Within ωB97M(2)//PBE0-D3(BJ), the gas-phase reaction Si(CH3)3(OC(CF3)(CHC(CF3)(O))) → Si(CH3)2(OC(CF3)(CHC(CF3)(O))) + CH3 is found to have a molar reaction enthalpy at 298 K of 157.7 kJ/mol.
O atom elimination from NiOBr upon gas-phase electron capture to leave the NiBr⁻ anion was studied in ωB97M-V//ωB97X-D3(BJ) (remark: not checked against measurements; a ground state's spin is unsure), where its thermodynamic threshold (T = 0 K) equals 1.77 eV.
Within HSE06-D3(BJ)//r2SCAN+rVV10, the reaction O-[C2H6ClSi]* + MoO2Cl2 → O-MoOCl2(O[C2H6ClSi])* at a full inhibitor layer of dichlorodimethylsilane (bound by SiMe2Cl2 + H* → SiC2H6Cl* + HCl; 2.8 per nm²) on OH-terminated amorphous SiO2 (4.1 OH nm⁻²) (1.45 nm² periodic slab model) (remark: not checked against measurements; one patch of a glass that a learned potential made; the slab has a lower form) is found to have an apparent barrier (transition state vs. separated reactants) of 1.18 eV, an E_TS − E_IS, with the adsorbed state as initial state (IS) of 1.74 eV and a reaction energy to the adsorbed products, relative to the separated reactants of -0.41 eV.
The reaction BCl3 → BCl2* + Cl* on clean p(2×2)-reconstructed Si0.5Ge0.5(100) surface with asymmetric dimers (1.22 nm² periodic slab model) was studied in HSE06-D3(BJ)//r2SCAN+rVV10 (remark: not checked against measurements; one random arrangement of the alloy), where its reaction energy to the adsorbed products, relative to the separated reactants equals -2.05 eV.
A Cl atom (bonded to H, and to Mo of the surface) of intact adsorbed HCl on pristine molybdenum (110) substrate (at a coverage of 0.89/nm²) was studied in r2SCAN ΔSCF on r2SCAN+rVV10 geometries (remark: at best metastable, as a reacted form is lower), where its E_B(Cl 2p3/2) (E_F = 0, calibrated to one experimental line) equals 200.76 eV.
An O atom (bonded to 1 In and 2 Ga; to 3 Ga without the defect; 2.11 Å from the defect) at an O vacancy holding one H (charge +1; as H on metal; the missing O was bonded to 2 In and 1 Ga; nearest metals In at 1.8 Å, In at 2.0 Å, Ga at 2.8 Å, In at 3.6 Å and Ga at 3.7 Å) in amorphous indium-gallium oxide (1:1 In:Ga) was studied in DFT-r2SCAN (remark: not checked against measurements; a learned potential made the glass; includes a lasting rearrangement of the glass; without the cell's charged background, about 0.2 eV higher per unit of positive charge; with the core hole its sign may differ), where its ΔE_B(O 1s, initial state) with respect to the pristine-film O average equals -0.30 eV and its ΔE_B(O 1s, initial state) with respect to the same site in the defect-free cell equals -0.45 eV.
gaseous Si(nPr)Cl3⁻ (doublet, anion of: trichloro(propyl)silane) was studied in ωB97X-D3(BJ), where its max. bond angle Cl-Si-Cl equals 157 degrees.
Within B2GP-PLYP-D3(BJ)//ωB97X-D3(BJ), the gas-phase reaction e + InFI2 → InFI + I⁺ + 2e (remark: not checked against measurements) is found to have a thermodynamic threshold (T = 0 K) of 12.84 eV.
the reaction GeH2(GeH3)-GeH3 + H2O (Ge-Ge cleavage, aqueous, Ge cluster model) (direct reaction in pure water with 3 more waters included explicitly, no intermediate adduct) was studied in LC-ωPBE-D3(BJ)/SMD//B3LYP-D4 (remark: this method missed its lab check; no saddle was found, so a constrained structure stands in for it), where its TS1 Gibbs energy minus the sum of the isolated reactant Gibbs energies (Ge-O formation, Ge-Ge scission, T = 25 °C) equals 185.7 kJ/mol.
Within harmonic transition-state theory on RPBE//rev-vdW-DF2, the reaction SiI4* → SiI3* + I* on Co/Si-terminated CoSi(100) (remark: an adsorbate has partly split; further bonds break past the saddle) is found to have a log10 k_fwd (s⁻¹) at 200 °C of 12.4, a log10 k_fwd (s⁻¹) at 300 °C of 12.4 and a log10 k_fwd (s⁻¹) at 400 °C of 12.4.
Within DFT-r2SCAN, an In atom (bonded to 5 O; 2.64 Å from the defect) at interstitial H (charge -1; as a hydroxyl; nearest metals Zn at 2.6 Å, In at 2.6 Å, In at 2.7 Å, Ga at 2.8 Å and Ga at 3.1 Å) in amorphous oxide with a metal composition of In:Ga:Zn = 4:2:3 (remark: not checked against measurements; a learned potential made the glass; it may ionize in a larger cell; metals trap two of the electrons, and in HSE06 such forms are almost never as stable as charge +1; without the cell's charged background, about 0.2 eV higher per unit of positive charge; with the core hole its sign may differ) is found to have a ΔE_B(In 1s, initial state) with respect to the pristine-film In average of 0.42 eV and a ΔE_B(In 1s, initial state) with respect to the same site in the defect-free cell of 0.20 eV.
A Cl atom (bonded to Mo; accepting an H bond from O) of intact adsorbed MoOCl4 on hydroxylated α-Al2O3(0001) (15.3 bridging OH/nm²) (at a coverage of 0.73/nm²) was studied in PBEsol ΔSCF on r2SCAN+rVV10 geometries (remark: its lab check passed, but had no case like this; a bond of the surface opens; less sure, as electrons probably drifted into a level that the hole pulls down), where its Cl 2p3/2 BE (vs. E_vac of the adsorbate-free surface, one-point calibration to experiment) equals 202.31 eV.
Within B3LYP-D4/C-PCM, the second intermediate in the aqueous cleavage of the Si-N bond of Si(CH3)(NH2)2-NHSiH3 (a cluster model of SiCN) by acid hydrolysis with H3O⁺ (3 further explicit waters, etchant at 1 mol/L, associative path; at this point: adduct) is found to have a length of the Si–N bond to the leaving group of 1.742 Å, a length of the new Si-O bond of 1.809 Å and a bond angle between the newly attached and departing groups of 91 degrees.
the gas-phase dissociative ionization e⁻ + RuClBr → RuBr + Cl⁺ + 2 e⁻ was studied in PBE0-D3(BJ)//ωB97X-D3(BJ) (remark: not checked against measurements), where its thermodynamic threshold (T = 0 K) equals 16.89 eV.
Within RPBE//rev-vdW-DF2, an adlayer of CH3O on Si-terminated IrSi(011) (axes b < a < c) (1.57 nm² cell) (remark: not checked against measurements; the surface itself rearranges; may be far too high, as forms that rebuild the surface were set aside) is found to have an adlayer energy of formation normalized per adsorbate, 12.7 adsorbates per nm², reference gases CH4, H2O and H2 of 2.03 eV.
Al on Si's site at the I3 (T2) stacking fault on (0001) in Si (P63/mmc) (charge -1) was studied in PBEsol on rescaled r2SCAN geometries (VASP) (remark: not checked against measurements), where its E_seg at the site nearest the fault plane, negative for binding equals 0.023 eV and its E_seg at the most stable site near the fault, negative for binding equals 0.022 eV.
The reaction O-H* + MoOCl4 → O-MoOCl3* + HCl on amorphous TiO2 with 4.1 OH per nm² (1.46 nm² cell, gas at 10 Pa) was studied in transition-state theory on ωB97M-V//r2SCAN+rVV10 (remark: r2SCAN+rVV10 missed its lab check on sticking probabilities; a lower path may exist; one patch of a glass that a learned potential made; with estimated vibrations), where its E_a(from adsorbed state, 250 °C) in the Arrhenius rate law equals 0.64 eV, its log10 of the rate constant from the adsorbed state in s⁻¹ at 250 °C equals 6.5, its log k_b (base 10, backward reaction, s⁻¹) at 250 °C equals 5.2 and its log10 of the reaction probability at 250 °C equals -0.4.
A Si atom (in Cl5Si2; bonded to 3 Cl and Si) of reacted Si2Cl6 (split into Cl5Si2 (on O and Zn) and Cl (on Ga)) on bare amorphous InGaZnO4 (coverage 0.86 per nm²) was studied in r2SCAN ΔSCF on r2SCAN+rVV10 geometries (remark: not checked against measurements; one small patch, and a learned potential made the glass; other products may be lower), where its ΔBE(Si 2p3/2) vs. Si bonded to 3 Cl and Si in Si2Cl6(g) equals -0.30 eV, its initial-state Si 2p3/2 CLS vs. Si with 3 Cl and one Si as nearest neighbors in Si2Cl6 vapor equals 0.66 eV and its final-state contribution to the Si 2p3/2 core-level shift relative to Si bonded to 3 Cl and Si in gas-phase Si2Cl6 equals -0.96 eV.
gaseous RuO2F (name: fluorodioxoruthenium) was studied in ωB97M-V//ωB97X-D3(BJ) (remark: spin-contaminated), where its energy change of the anion on relaxation from the neutral geometry equals -0.31 eV.
Within r2SCAN+rVV10, isolated Fe atom on substrate-free 1H-MoSe2 single layer with two side-by-side through-thickness Se divacancies (at the highest point of the minimum-energy path through the sheet) is found to have an out-of-plane distance from the centre plane of the sheet of 0.99 Å, a q_Bader(Fe) of 0.41 e, a Hirshfeld magnetic moment of Fe of 2.91 μB, a total magnetisation of 2 μB, a nearest-neighbour Fe–Mo distance of 2.34 Å and a nearest-neighbour Fe–Se distance of 2.48 Å.
Within PBE0-D3(BJ)//ωB97X-D3(BJ), gaseous OsF2 (name: osmium difluoride) (remark: the triplet is spin-contaminated, so the true gap may differ much) is found to have a triplet–quintet electronic energy gap, E(triplet) − E(quintet) of 0.52 eV.
An O atom (neighbours Ga at 1.83 Å (which has 3 O), Zn at 1.88 Å (5 O), In at 2.25 Å (6 O); 2.89 Å from the defect) at an O vacancy (charge +1; the missing O was bonded to 2 Ga and 1 Zn; nearest metals Ga at 1.7 Å, Ga at 1.7 Å, Zn at 2.6 Å, Ga at 3.3 Å and Zn at 3.5 Å) in amorphous oxide with a metal composition of In:Ga:Zn = 1:3:2 was studied in HSE06 on r2SCAN geometries (remark: a learned potential made the glass; this form is never the stable one in HSE06), where its s-orbital spin population in the atom's PAW sphere equals 0.004 electrons and its p component of the local spin magnetization in the PAW sphere equals 0.045 electrons.
La-doped wurtzite Al0.67Sc0.33N with La on 8.33% of cation sites ((0001) film, +1% biaxial strain, one Al28Sc16La4N48 SQS) was studied in DFT-r2SCAN (remark: not checked against measurements), where its longitudinal acoustic velocity along c (open circuit) equals 8.06 km s⁻¹.
Within scalar-relativistic MP2, an isolated system of one neutral carbon atom and one neutral sulfur atom (lowest electronic state found, relative to the separated-atom limit) (remark: not checked against measurements) is found to have a pair potential V(r) at r = 0.07 Å of 12350.0 eV, a pair potential V(r) at r = 0.1 Å of 7317.5 eV, a pair potential V(r) at r = 0.125 Å of 5147.5 eV, a pair potential V(r) at r = 0.2 Å of 2318.8 eV, a pair potential V(r) at r = 0.25 Å of 1511.1 eV and a pair potential V(r) at r = 0.3 Å of 1017.2 eV.
Within ωB97M-V//ωB97X-D3(BJ), the gas-phase dissociation SnH2(tBu)⁻ → SnH(tBu) + H⁻ (remark: not checked against measurements) is found to have a dissociation energy (T = 0 K) of 3.14 eV.
the gas-phase ion-pair formation e⁻ + AlH3(py) → AlH2(py)⁺ + H⁻ + e⁻ (py: pyridine) was studied in B2GP-PLYP-D3(BJ)//ωB97X-D3(BJ) (remark: not checked against measurements), where its thermodynamic threshold (T = 0 K) equals 7.98 eV.
2-atom Cu cluster on the W(110) surface (lowest-energy isomer identified, without surface reaction) was studied in DFT-PBEsol (remark: the same calculation in r2SCAN+rVV10 missed its lab check), where its E_b = [n E_adatom/slab − E_cluster/slab − (n − 1) E_slab]/n equals 0.11 eV, its energy cost of splitting off one atom as an isolated adatom equals 0.23 eV, its formation energy per metal atom (reference: bulk metal) equals 0.09 eV and its E_b/n relative to isolated gas-phase atoms (positive = bound) equals 3.99 eV.
Within ωB97M-V/SMD//B3LYP-D4 with no outer waters, aqueous [In(HP2O7)(OH)(H2O)3]⁻ (octahedral, singlet, ligand bound by 2 phosphoryl O, protonated at phosphoryl O; ligand, in any protonation state: pyrophosphate) is found to have an In partial atomic charge (IAO) of 1.58 e, a HP2O7 ligand charge (IAO) of -2.28 e, a mean net charge per inner-sphere water molecule in the intrinsic atomic orbital basis of 0.11 e, a partial charge on the hydroxide ligand from intrinsic atomic orbital analysis of -0.62 e and an IAO charge on the most positive H of 0.439 e.
A Cl atom (in CH3Cl2Si; bonded to Si, and to Si of the surface) of reacted SiMeCl3 (split into CH3Cl2Si (on Co and Si) and Cl (on Co and Si)) on bare CoSi2(111), ending in a Si-Co-Si trilayer (coverage 0.91 per nm²) was studied in RPBE ΔSCF on r2SCAN+rVV10 geometries (remark: its lab check passed, but had no case like this; other products may be lower), where its E_B(Cl 2p3/2) (E_F = 0, calibrated to one experimental line) equals 199.01 eV.
the gas-phase reaction AlEt2Cl + H2O → AlEtCl(OH) + C2H6 was studied in transition-state theory on CCSD(T)//PBE0-D3(BJ) (remark: not checked against measurements; the reactants first form a complex; the barrier from the reactants' complex may be much higher), where its log10(k′/s⁻¹), with k′ the pseudo-first-order rate constant at 100 Pa co-reactant and 200 °C equals 3.1, its log10(k′/s⁻¹), with k′ the pseudo-first-order rate constant at 100 Pa co-reactant and 300 °C equals 3.0 and its log10(k′/s⁻¹), with k′ the pseudo-first-order rate constant at 100 Pa co-reactant and 400 °C equals 2.9.
Within CCSD(T) with measured sublimation enthalpies and rev-vdW-DF2's formation energy of the solid, the reaction 3 RhCp(CO)2(g) + 4 SiH4(g) → Rh3Si4(s) + 3 CpH(g) + 6 CO(g) + 13/2 H2(g) is found to have an enthalpy change of the reaction at 298 K of -3.83 eV.
Within DFT-r2SCAN, S segregated at the Σ3 (112)[1-10] symmetric tilt grain boundary in fcc Rh (one segregated atom for every 0.71 nm² of boundary) (remark: only its sign was checked against measurements) is found to have a free-surface minus interface segregation energy per solute atom (Rice-Wang, negative = embrittling), with the most stable site on either fracture surface of -2.48 eV and a work of separation with solute minus that without, per area (solute at the most stable site of either fracture surface) of -0.56 J m⁻².